Simulation summary

[HSE06 hybrid DFT] trigonal titanium tungsten phosphide TiWP2 (space group No. 164) (remark: without LO-TO splitting): highest-frequency Γ mode without LO–TO splitting = 431 cm⁻¹
[DFT (PBEsol)] orthorhombic Ge4 S1 Se2 Te1 (space group No. 65) (remark: without LO-TO splitting): highest-frequency Γ mode without LO–TO splitting = 181 cm⁻¹
[r2SCAN meta-GGA] HgCd2SSe2 (space group P3m1) (remark: without LO-TO splitting): highest-frequency Γ mode without LO–TO splitting = 264 cm⁻¹
[EAM (force field)] PdAg5 (space group Cmmm), +1.6% biaxial strain in the (100) plane (remark: without LO-TO splitting): highest-frequency Γ mode without LO–TO splitting = 177 cm⁻¹